Calculated properties

Ba2LaIrO6 (space group C2/m) / r²SCAN / Ir-site μ_spin magnitude (incl. SOC): 0.77 Bohr magnetons / net μ_spin (SOC): 1.76 μB per formula unit
MnIn2SbSe6 (space group C2/c) / r2SCAN+rVV10 / Mn-site μ_spin magnitude (incl. SOC): 4.00 Bohr magnetons / net μ_spin (SOC): 4.01 μB per formula unit
Pd₅PtCu₄ (space group P4/mmm, no. 123) / r²SCAN / Pd-site μ_spin magnitude (incl. SOC): 0.00 Bohr magnetons / Pt-site μ_spin magnitude (incl. SOC): 0.00 Bohr magnetons
HfTiCo₂Ir₂Zn₂ (space group P-4m2, no. 115) / r²SCAN / Co-site μ_spin magnitude (incl. SOC): 1.22 Bohr magnetons